DFT results

With transition-state theory on ωB97M-V//r2SCAN+rVV10, we obtain for the reaction O-[C6H15Si]* + MoO2Cl2 → O-MoOCl2(O[C6H15Si])* at a full inhibitor layer of butyl(dimethylamino)dimethylsilane (bound by SiMe2(nBu)(NMe2) + H* → SiC6H15* + C2H7N; 2.1 per nm²) on amorphous SiO2 with 4.1 OH per nm² (1.45 nm² cell, gas at 10 Pa) (remark: not checked against measurements; one patch of a glass that a learned potential made; the product can fall back, so it assumes a further step that takes 1 s; the slab has a lower form; with estimated vibrations) a log10 of the net rate per site in s⁻¹ at 250 °C, for this reaction in the absence of competing ones of -13.8, a log10 of the net rate per site in s⁻¹ at 400 °C, for this reaction in the absence of competing ones of -10.9 and a log10 of the net rate per site in s⁻¹ at 550 °C, for this reaction in the absence of competing ones of -10.8.

Calculations on the 96 O atoms in InGaZnO<sub>4</sub> with an amorphous structure (melt-quench model no. 1, without defects) with LAK on r2SCAN geometries (remark: such values missed their lab check; a learned potential made the glass) yield an average absolute nuclear quadrupole coupling constant C_Q of ¹⁷O across all sites of 3.61 MHz, a mean absolute ¹⁷O C_Q of the 54 OM3 sites (M = metal) of 4.50 MHz and a mean absolute ¹⁷O C_Q of the 42 OM4 sites (M = metal) of 2.47 MHz.

Calculations on the gas-phase dissociation Ca(OH) → Ca + OH with CCSD(T)//ωB97X-D3(BJ) (remark: not checked against measurements) yield an energy required to break the bond at T = 0 K of 4.06 eV.

With ωB97X-D3(BJ), we obtain for gaseous Ta(NtBu)(NEtMe)2 (name: (tert-butylimido)bis(ethylmethylamido)tantalum) a zero-point energy of 9.494 eV.

Calculations on the Li<sub>Si</sub> defect in alpha-silicon nitride (Wyckoff position 6c, coordinated by 4 N at an average distance of 1.74 Å) with r²SCAN (remark: this charge state isn't settled) yield a m<sub>loc</sub>(Li), q = +2, PAW-sphere projection of -0.01 Bohr magnetons and a m<sub>loc</sub>(Li), q = 0, PAW-sphere projection of 0.00 Bohr magnetons.

With HSE, we obtain for an O vacancy (charge +1; the missing O was bonded to 2 In and 1 Zn; nearest metals Zn at 1.8 Å, In at 2.2 Å, In at 2.3 Å, Zn at 3.2 Å and Zn at 3.3 Å) in amorphous indium zinc oxide with an atomic In:Zn ratio of 1:3 (remark: not checked against measurements; a learned potential made the glass; it may ionize in a larger cell) an E(q) − [E(q+1) + E(q−1)]/2 (positive means charge state q is never stable) of 0.39 eV.

Calculations on ZrO<sub>2</sub> in the tetragonal P42/nmc phase with 6.25% silicon substitution on the cation sublattice (film constrained in plane to the (111) net of the polar phase, biaxially strained by 0%, own lowest-energy orientation, alloy modeled by one Zr<sub>30</sub>Si<sub>2</sub>O<sub>64</sub> SQS) with LDA (remark: the same calculation in r2SCAN+rVV10 missed its lab check; functionals disagree widely) yield an ε<sub>r</sub>^S (static, mean) of 34.7, a clamped out-of-plane static dielectric constant, with the fourfold axis tilted about 55° from the normal of 32.0, a minimum principal static dielectric constant (clamped, constant strain) of 24.0, an intermediate principal value of the clamped static dielectric tensor of 38.1 and a largest principal low-frequency dielectric constant, clamped (fixed strain) of 42.2.

Calculations on an O atom (bonded to 4 Zn; 3.39 Å from the defect) at interstitial H (charge +1; as a hydroxyl; nearest metals Ga at 2.3 Å, Zn at 2.4 Å, Zn at 2.5 Å, Zn at 2.6 Å and In at 3.1 Å) in amorphous In-Ga-Zn oxide (In:Ga:Zn = 1:1:2) with r²SCAN (remark: not checked against measurements; a learned potential made the glass; without the cell's charged background, about 0.2 eV higher per unit of positive charge; with the core hole its sign may differ) yield an initial-state chemical shift of the O 1s binding energy from its mean in the defect-free film of -0.03 eV and an initial-state O 1s core-level shift (CLS) from the same atom's binding energy in the pristine structure of 0.15 eV.

With r2SCAN ΔSCF on r2SCAN+rVV10 geometries, we obtain for an O atom (bonded to H, and to Ti of the surface) of intact adsorbed OH on bare C54-TiSi2(001) (coverage 0.64 per nm²) (remark: its lab check passed, but had no case like this; the thin slab distorts; the surface is metastable, as it has a lower form) an E<sub>B</sub>(O 1s) (E<sub>F</sub> = 0, calibrated to one experimental line) of 530.95 eV.

Calculations on Pca2_1 ZrO<sub>2</sub>:(La,Al) with 6.25% La and 6.25% Al on the cation sublattice and 3.12% charge-compensating V_O on the O sublattice (fully relaxed at zero stress, one Zr<sub>28</sub>La<sub>2</sub>Al<sub>2</sub>O<sub>62</sub> special quasirandom structure, uniform switching path that exchanges the polar and spacer layers) with HSE06 on r2SCAN+rVV10 geometries (remark: the polar phase is strongly distorted; includes an atom's hop to another site) yield a theoretical E<sub>g</sub> (at the transition state) of 5.16 eV.

Calculations on the H<sub>i</sub> defect in zincblende zinc telluride (in the energetically most favorable arrangement on its migration route) with r²SCAN (remark: a rival form or path lies close; not checked against measurements) yield a relaxation volume in charge state +1 with the Fermi level at the valence band maximum of 18.1 Å^3 and a relaxation volume in charge state +1 with the Fermi level at the conduction band minimum of 34.3 Å^3.

With RPBE ΔSCF on r2SCAN+rVV10 geometries, we obtain for a surface Ru atom (bonded to 3 H and 9 Ru, and to N of the adsorbate; 0.1 Å above the adsorbate-free surface's top heavy atom) beside intact adsorbed BuNH2 on Ru(0001) surface with a monolayer of hydrogen adsorbed at fcc hollow sites (surface coverage 0.99 nm⁻²) (remark: its lab check passed, but had no case like this) an E<sub>B</sub>(Ru 3d5/2) (E<sub>F</sub> = 0, calibrated to one experimental line) of 279.96 eV and a Ru 3d5/2 chemical shift referenced to the substrate's own Ru 3d5/2 line of -0.04 eV.

Calculations on ClF<sub>3</sub> on bare alpha-Al<sub>2</sub>O<sub>3</sub>(0001) (coverage 0.73 per nm², reacted: split into F2Cl (on Al) and F (on Al), 1 Cl-F bond opened) with RPBE-D3//r2SCAN+rVV10 (remark: not checked against measurements; other products may be lower) yield an E<sub>ads</sub> for reactive adsorption from the gas phase (negative if exothermic) of -4.52 eV.

Calculations on a primary Si recoil in cubic silicon (space group Fd-3m) (144-atom simulation box at 0 K, 4 bonded Si neighbours, knock-on along [1 0.31 -0.38] at 56° to the direction towards one of them, Si atom 4.5 Å forward along the recoil axis and 0.2 Å off it) with r2SCAN molecular dynamics (remark: not checked against measurements; may be too low, as the damage wasn't relaxed) yield a TDE for any surviving defect of 16.4 eV and a displacement threshold energy E<sub>d</sub> for creating a Frenkel pair of any atom of 16.4 eV.

With CCSD(T)//ωB97X-D3(BJ), we obtain for the NBr + Cl⁻ channel of DEA to gaseous NClBr (remark: not checked against measurements) a thermodynamic threshold (T = 0 K) of -1.52 eV.

Calculations on HCO on CH<sub>2</sub>CHCH<sub>2</sub>/Mo(110) at a precoverage of 2.7 CH<sub>2</sub>CHCH<sub>2</sub>/nm² (surface cell area 1.12 nm²) with rev-vdW-DF2 (remark: this method missed its lab check on clean surfaces) yield a ΔE<sub>f</sub> (vs. CH<sub>4</sub>(g), H<sub>2</sub>O(g), H<sub>2</sub>(g)) of 0.22 eV and a ΔΔE_ads vs. clean surface (positive = weaker binding) of 0.03 eV.